Crystal; Symmetry; System; Method; Remark; Result
LiLa2FeO6; R-3, #148; Ge at the Fe position (GeFe), 1 in 4; r2SCAN; not the ground state; "total spin moment ms of the cell 10 Bohr magnetons; max. atomic spin moment ms 2.442 Bohr magnetons"
ordered InSe0.75S0.25; -; neutral vacancy on the In sublattice (VIn) (site 8 of 8) in a sheet, 32-atom cell; PBEsol+D3; doubtful: the cells may differ in a second way, such as a distortion that only some of them made, so their differences needn't come from the stated change; "total spin moment ms of the cell 0.997 Bohr magnetons; max. atomic spin moment ms 0.278 Bohr magnetons"
RuAgBi2O6; R3; neutral F interstitial, 30-atom cell; r2SCAN; -; "total spin moment ms of the cell 8 Bohr magnetons; max. atomic spin moment ms 1.603 Bohr magnetons"
InGaWO6; P-421m, #113; Zn at the Ga position (ZnGa), 1 in 4; HSE06; doubtful; "total spin moment ms of the cell 0.000 Bohr magnetons; max. atomic spin moment ms 0.001 Bohr magnetons"
Pb3TiSn2O9; P3m1, #156; neutral vacancy on the Pb sublattice (VPb) (site 1 of 3), 30-atom cell; PBEsol; doubtful: the cell isn't fully relaxed; "total spin moment ms of the cell 1.739 Bohr magnetons; max. atomic spin moment ms 0.128 Bohr magnetons"
Sc2MnTiO6; R3, #146; Cr at the Mn position (CrMn), 1 in 4; HSE06; -; "total spin moment ms of the cell 19 Bohr magnetons; max. atomic spin moment ms 4.286 Bohr magnetons"
2H-gallium(II) sulfide; -; Ta at the Ga position (TaGa), 1 in 16; r2SCAN+D3(BJ); -; "total spin moment ms of the cell 2 Bohr magnetons; max. atomic spin moment ms 0.929 Bohr magnetons"
CdGa2O4; P-42m; neutral Cd vacancy, 28-atom cell; vdW-DF-cx; -; "total spin moment ms of the cell 2 Bohr magnetons; max. atomic spin moment ms 0.430 Bohr magnetons"
Rb2NiF4; I4/mmm; neutral Rb vacancy, 28-atom cell; N12; -; "total spin moment ms of the cell 1 Bohr magnetons; max. atomic spin moment ms 1.591 Bohr magnetons"
RbK3Na2As2; P3m1, #156; neutral vacancy on the Na sublattice (VNa) (site 1 of 2), 32-atom cell; r2SCAN+rVV10; -; "total spin moment ms of the cell 1 Bohr magnetons; max. atomic spin moment ms 0.234 Bohr magnetons"
thallous oxide; R-3m, #166; neutral vacancy on the Tl sublattice (VTl) (site 2 of 2), 24-atom cell; mTASK; -; "total spin moment ms of the cell 1.009 Bohr magnetons; max. atomic spin moment ms 0.187 Bohr magnetons"
GaAl4P2As3; R3m, #160; neutral vacancy on the As sublattice (VAs) (site 3 of 3), 70-atom cell; LDA; doubtful; "total spin moment ms of the cell 0.479 Bohr magnetons; max. atomic spin moment ms 0.036 Bohr magnetons"
zinc sulphide; P3m1, #156; Si at the S position (SiS) (site 6 of 8), 1 in 24; r2SCAN; -; "total spin moment ms of the cell 2 Bohr magnetons; max. atomic spin moment ms 0.382 Bohr magnetons"
UFe8Al4; I4/mmm, #139; Co at the Fe position (CoFe) (site 2 of 2), 12.5% Co; PBEsol; doubtful: differences from other cells or methods may come from unequal k-meshes, smearings or other settings; total spin moment ms of the cell 9.994 Bohr magnetons
Na2PbMnCl6; R3, #146; neutral Mn on the Cl site (MnCl) (site 2 of 2), 30-atom cell; MGGAC; -; "total spin moment ms of the cell 18.98 Bohr magnetons; max. atomic spin moment ms 4.596 Bohr magnetons"
ordered Sc0.8Al0.2N; I4/m, #87; neutral vacancy on the Sc sublattice (VSc), 30-atom cell; WC; doubtful; total spin moment ms of the cell 1.026 Bohr magnetons
HP-clinoenstatite magnesium metasilicate; -; C at the O position (CO) (4-fold site), 4.17% C; AM05; -; "total spin moment ms of the cell 2 Bohr magnetons; max. atomic spin moment ms 1.266 Bohr magnetons"
kesterite-type CZGS; -; Sc at the Zn position (ScZn), 1 in 5; r2SCAN+D3(BJ)-ATM; doubtful: the moment doesn't fit the electron count, so bands are partly filled on this k-mesh; "total spin moment ms of the cell 0.832 Bohr magnetons; max. atomic spin moment ms 0.234 Bohr magnetons"
WMo3Se7Te; Pm, #6; neutral vacancy on the Mo sublattice (VMo) (next to 6 Se), 24-atom cell; r2SCAN; doubtful; "total spin moment ms of the cell 0.444 Bohr magnetons; max. atomic spin moment ms 0.116 Bohr magnetons"
Ru2CoCu; P-6m2, #187; neutral Ru on the Cu site (RuCu), 36-atom cell; SOGGA; doubtful; total spin moment ms of the cell 8.403 Bohr magnetons
wurtzite magnesium telluride; -; Li at the Mg position (LiMg), 25% Li; PBEsol+D3(BJ); doubtful; "total spin moment ms of the cell 0.437 Bohr magnetons; max. atomic spin moment ms 0.147 Bohr magnetons"
Ga8P7As; P1; neutral Ga vacancy (site 2 of 8), 32-atom cell; LDA; doubtful; "total spin moment ms of the cell 0.000 Bohr magnetons; max. atomic spin moment ms 0.000 Bohr magnetons"
cubic calcium metasilicate perovskite; Pm-3m, #221; Re at the Ca position (ReCa), 1 in 7; HSE06; -; "total spin moment ms of the cell 5 Bohr magnetons; max. atomic spin moment ms 4.489 Bohr magnetons"
magnesia; Fm-3m, #225; Se at the Mg position (SeMg), 1 in 27; PBEsol+SOC; -; "total spin moment ms of the cell 1.995 Bohr magnetons; max. atomic spin moment ms 0.809 Bohr magnetons; largest orbital moment magnitude on any atom 0.003 Bohr magnetons"